At the r2SCAN meta-GGA level, In3Sc2YSe6 (C2/m) shows an average bond length from Sc to its 6 closest atoms of 2.742 angstrom and an average bond length from Y to its 6 closest atoms of 2.854 angstrom.